First-principles data

Task: estimate the a search for hops corrected in HSE06 (with a learned potential, which alone relaxed some or all structures) result for Mg2CdTe3 in Cc (ion: Mg, by: interstitial, directions: 1).
Answer: magnesium interstitial migration energy along the most favorable pathway (HSE06) 0.71 eV